MgSiO3 in non-crystalline form, reaction Mg-O + NH3 → Mg-NH2 + H-O of one molecule with one Mg-O bond, at one 1.97 Å bond picked for a low transition state, with the attacked Mg bonded to 4 O, and the leaving O to 1 Si and 2 Mg at angles of 91° and 141° to the bond by rev-vdW-DF2 on r²SCAN+rVV10 geometries (remark: barely checked against measurements; a learned potential made the glass; other bonds change too; probably about 0.2 eV too low, to judge by coupled cluster on molecules; the search is unsure in glasses with a metal; the attacked bond doesn't fully break) → ΔE‡ (relative to the separated gas molecule and glass) 0.87 eV, reaction barrier measured from the molecule's most stable state beside the bond 1.60 eV
a single Na adatom on Si(100)-(2×1), with one OH and one H on each dimer, and every OH on the same side of the row by transition-state theory on r²SCAN+rVV10 (remark: this method missed its lab check on barriers; may depend on the cell and k-mesh) → per-path rate constant for hopping in the direction with the second-lowest barrier at 25 °C 0.0015 s⁻¹, per-path rate constant for hopping in the direction with the second-lowest barrier at 100 °C 1.8 s⁻¹, per-path rate constant for hopping in the direction with the second-lowest barrier at 250 °C 5500 s⁻¹, per-path rate constant for hopping in the direction with the second-lowest barrier at 400 °C 480000 s⁻¹
Cd-doped InAlP2 (P-4m2, 3.12% of In sites substituted, 3.4×10²⁰ cm⁻³), ordered alloy, periodic array of neutral dopants, at the undoped r2SCAN lattice, no spin-orbit coupling by LAK on r²SCAN geometries (remark: not checked against measurements) → spectral weight of the band crossing E_F after unfolding 63 %, fraction of the band's weight on cadmium at the Fermi surface 5.7 %, pre-doping band weight on the replaced atom at E_F 0.5 %
aqueous cleavage of the Si-O bond of SiF-O at a corner of the cube Si8O12, whose other corners bear H (a cluster model of SiO2) by H3PO4, 3 further explicit waters, etchant at 1 mol/L, associative path by B3LYP-D4/C-PCM (remark: this method missed its lab check) → Gibbs free energy at 25 °C of the upper point relative to the lower point (points taken from the ωB97M-V barrier) 62.5 kJ/mol
luzonite AlAs4Ga3, substitutional Re on the Ga site, an ordered alloy by DD-RSH-CAM → closest rhenium–arsenic distance, charge state +2 2.40 Å, Δr(Re) from the lattice site, q = +2 0.02 Å, closest rhenium–arsenic distance, charge state +1 2.39 Å, Δr(Re) from the lattice site, q = +1 0.01 Å, closest rhenium–arsenic distance, charge state 0 2.39 Å, Δr(Re) from the lattice site, q = 0 0.00 Å
Al2Au (Fm-3m), Ir diffusing by the vacancy mechanism, on Al's site, paired with a vacancy of Al by PBEsol on r²SCAN geometries (remark: not checked against measurements) → impurity–vacancy binding energy (positive if attractive) 1.35 eV
hydroxylated monoclinic HfO2(001), with 7.6 bridging OH per nm², band of the O-H stretch of hydrogen-bonded OH bonded to two Hf (one mode per cell) at the reacting site before the step O-H* + O-MoO2Cl* → (O)2MoO2* + HCl (earlier: MoO2Cl2 binds at O-H and loses Cl as HCl), 1.1 nm² cell by rev-vdW-DF2 (remark: not checked against measurements) → infrared intensity I_⊥ (per cell, field perpendicular to the surface plane) 2.2 km/mol
polar orthorhombic (Pca21) HfO2 with Y on 3.12% of the cation sites and V on 3.12% of the cation sites, stress-free, one quasi-random Hf30YVO64 cell, uniform polarization reversal with the polar and spacer layers swapping roles by r²SCAN (remark: not checked against measurements) → energy of the switched state relative to the initial state, with the dopant sites unchanged -0.4 meV per formula unit, switched charge density along c divided by two (P_s) 47.2 μC/cm²
freestanding (111)-oriented HfO2 thin film 6 cation layers thick, cut from the ferroelectric orthorhombic Pca2_1 phase, polar axis c, 1×2 cell, with 2 × (OH⁻ added on the positive face and H⁺ added on the negative face), doped with 1 Si for Hf per 90 Å² cell, dopants in the outermost cation layer at the polarization's positive face by LDA on r²SCAN+rVV10 geometries (remark: not checked against measurements; sensitive to the arrangement of H) → vacuum-level step change ΔΔE_vac (doped minus undoped, positive minus negative side of the polarisation) 0.20 eV
(010)-oriented monoclinic HfO2 between two (001)-oriented TiN electrodes with O added at an areal density of 7.5 nm⁻², Ti atom (bonded to 3 O at 1.92 to 2.19 Å and 3 N at 2.12 to 2.25 Å; bonded to the added O; 0.4 Å outside the electrode's outer plane) at O on N's site (0.3 Å into the electrode from the electrode's outer plane) in a stack by LAK ΔSCF on r²SCAN geometries (remark: atoms' shifts narrowly missed their lab check; one small model of the interface) → Ti 2p3/2 XPS peak position in binding energy (E_F = 0, calibrated to one measured peak) 456.23 eV, Ti 2p XPS chemical shift from the mean line of the electrode interior in the defect-free stack 1.21 eV
W on Si's site near the interface of pseudomorphic Si0.75Ge0.25 on Si(001), 2.0 Å into the Si from interface 1, at a site bonded to 4 Si by TASK (remark: one site in one model) → 0/-1 CTL relative to the Si0.75Ge0.25 VBM 0.75 eV
indium gallium oxide (amorphous, 2 In per 1 Ga), O atom (bonded to 1 In and 2 Ga at 1.85 to 2.08 Å), defect-free, quenched sample 5 by r²SCAN with semicore states (remark: such values missed their lab check; a learned potential made the glass) → ¹⁷O QCC (C_Q) 4.41 MHz